At the RPBE//rev-vdW-DF2 level, CH3* on γ-TiAl(110) with Al termination (remark: the same calculation in rev-vdW-DF2 missed its lab check on binding energies) shows a harmonic ΔG_ads at 200 °C, 10 Pa of -0.44 eV, a harmonic ΔG_ads at 300 °C, 10 Pa of -0.22 eV and a harmonic ΔG_ads at 400 °C, 10 Pa of -0.01 eV.
According to r2SCAN, a freestanding (110) thin film (t = 0.42 nm) of RhAl (#221) (2 ML thick) has a DOS at EF of 0.529 states/(eV atom).
At the harmonic transition-state theory on rev-vdW-DF2 level, the reaction Mo(NH2)Cp2* → Mo(NH2)(Cp)* + (Cp)* on Mo/N-terminated β-Mo2N(001) (remark: this method missed its lab check on barriers) shows a log10 of the forward rate constant in s⁻¹ at 200 °C of 5.4, a log10 of the forward rate constant in s⁻¹ at 300 °C of 6.7, a log10 of the forward rate constant in s⁻¹ at 400 °C of 7.6 and a log₁₀(k_−1/s⁻¹), reverse step, per site with θ = 1 for each reacting adsorbate, T = 300 °C of -0.4.
At the rev-vdW-DF2 level, CH3C(O)CHC(CH2)O(ads) on Ru(10-15) shows a shortest C–Ru bond length between adsorbate and surface of 2.16 angstrom, a shortest O–Ru bond length between adsorbate and surface of 2.02 angstrom, a maximum C–C bond distance in the adsorbate of 1.49 angstrom and a longest C-O bond length in the adsorbate of 1.33 angstrom.
According to optB88-vdW//rev-vdW-DF2, HCl on Si-terminated tetragonal MoSi2(112) with 4.8 preadsorbed Si atoms/nm² (surface cell area 1.24 nm²) (remark: the same calculation in rev-vdW-DF2 missed its lab check on clean surfaces) has an adsorbate binding energy (negative = attractive) of -0.38 eV and an E_ads − E_ads(clean surface), positive if weaker of -0.08 eV.
According to RPBE//rev-vdW-DF2, the reaction WHBr* → WBr* + H* on W(110) has a forward barrier Ea,fwd, referenced to the adsorbed reactant of 0.38 eV.
At the HISS level, O vacancy with 2 added F atoms near the amorphous Al2O3/amorphous InGaZn4O7 interface (distance from interface 1 into the amorphous InGaZn4O7: 1.0 Å) (remark: one site in one model; not checked against measurements) shows an energy required to remove 2 F as free atoms, with the charge staying at 0 of 9.42 eV and an energy required to remove 2 F as free atoms, with EF at the CBM of amorphous InGaZn4O7 of 9.42 eV.
According to RPBE on r2SCAN+rVV10 geometries, one Ti atom on free-standing monolayer 1H-MoSe2 with one Se vacancy in the upper face (remark: not checked against measurements; from below, a trap on the path costs more to leave) has an Ea for penetration of the sheet from above, from the landing site of 3.69 eV and a ΔE‡ for upward passage through the sheet, relative to the landing site on the lower face of 0.84 eV.
According to r2SCAN, Hf on In's site next to interstitial O in InGaZnO4 (P2/m) (Ga and Zn ordered in rows, charge -1, on the O site with 1 Zn at 1.98 Å and 3 In at 2.15 to 2.17 Å and the In site with 6 O at 2.15 to 2.21 Å, atom: Zn with 6 O at 2.02 to 2.45 Å, 1.9 Å from the defect) has a ground-state Bader charge of Zn of 1.36 e and a change in Zn Bader charge relative to the perfect crystal of 0.03 e.
At the RPBE-D3//r2SCAN+rVV10 level, an otherwise bare MgO(100) slab with adsorbed acetic acid (molecularly adsorbed at 0.71 per nm²) (remark: at best metastable, as a reacted form is lower in r2SCAN+rVV10) shows an electronic adsorption energy ΔE_ads, exothermic negative of -0.52 eV.
According to PBEsol ΔSCF on r2SCAN+rVV10 geometries, a Cl atom (in Cl2Si; bonded to Si, and to Rh of the surface; one of 2 alike) of reacted Si2Cl6 (split into 2 × Cl2Si (on Rh) and 2 × Cl (on Rh)) on bare Rh(111) surface (surface coverage 1.01 nm⁻²) (remark: not checked against measurements; other products may be lower) has a Cl 2p3/2 core-electron binding energy shift (ΔCEBE) relative to Cl bound to Si in an isolated Si2Cl6 molecule once the adsorbate-free substrate's work function is added of -2.31 eV.
At the transition-state theory on r2SCAN+rVV10 level, phenylphosphonic acid adsorbed on amorphous SiO2 with 4.1 OH per nm² (1.45 nm² cell) (remark: not checked against measurements; one patch of a glass that a learned potential made; the slab has a lower form) shows an Arrhenius activation energy Ea,des for desorption of the intact molecule, T = 250 °C of 1.59 eV, a log10 of the pre-exponential for desorption of the adsorbed molecule without reaction, in s⁻¹, at 250 °C of 19.8, a log10 of the molecular desorption rate constant in s⁻¹ at 150 °C of 0.8, a log10 of the molecular desorption rate constant in s⁻¹ at 250 °C of 4.5, a log10 of the molecular desorption rate constant in s⁻¹ at 350 °C of 6.9 and a log10 of the molecular desorption rate constant in s⁻¹ at 450 °C of 8.7.
According to optB88-vdW//r2SCAN+rVV10, the reaction BuSH → SBu* + H* (by S-H scission; BuSH = butanethiol) on a-TiO2 with an OH site density of 4.1 sites/nm² (1.46 nm² supercell) (remark: r2SCAN+rVV10 missed its lab check on barriers; one patch of a glass that a learned potential made) has a ΔE‡ (from the adsorbed state) of 0.42 eV and an ETS relative to the separated reactants of -0.80 eV.
According to RPBE//r2SCAN+rVV10, the removal of one surface atom as InCl3(g) on originally adsorbate-free bixbyite In2O3(111) following oxygen-to-chlorine exchange (3.4 O removed per nm², 2 Cl added per O removed) (1.78 nm² surface cell) (remark: not checked against measurements; a rebuilt layer, which a real surface needn't reach; an upper bound) has a lowest removal energy found among the sites, with any ligands supplied by the surface of 1.67 eV.
At the LDA on r2SCAN geometries level, slip by [0001] on (11-20) in TiB2 (P6/mmm) (between atomic planes 1.51 Å apart) (remark: not checked against measurements) shows an unstable stacking-fault energy, also relaxed sideways of 4848 mJ/m².
According to scalar-relativistic r2SCAN, the isolated neutral Xe–Au diatomic system (different orbitals for different spins, lowest state found) has a S² expectation value at an internuclear distance of 1.5 Å of 0.76, a S² expectation value at an internuclear distance of 1.6 Å of 0.76, a S² expectation value at an internuclear distance of 1.8 Å of 0.76, a S² expectation value at an internuclear distance of 2 Å of 0.76, a S² expectation value at an internuclear distance of 2.2 Å of 0.76 and a S² expectation value at an internuclear distance of 2.4 Å of 0.76.